Simulation summary

| compound | theory | remark | common logarithm of an upper bound on the high-pressure-limit rate constant in s⁻¹ at 200 °C | common logarithm of an upper bound on the high-pressure-limit rate constant in s⁻¹ at 300 °C | common logarithm of an upper bound on the high-pressure-limit rate constant in s⁻¹ at 400 °C |
|---|---|---|---|---|---|
| the gas-phase reaction [GaCl2(NEt2)]2 → 2 GaCl2(NEt2) | a collision-limit estimate on ωB97M(2)//PBE0-D3(BJ) | not checked against measurements | -5.6 | -1.0 | 2.1 |
| the gas-phase reaction TeCl(NCO) → TeCl + NCO | a collision-limit estimate on PBE0-D3(BJ) | not checked against measurements; spin-orbit coupling is treated only roughly | -10.0 | -5.3 | -2.0 |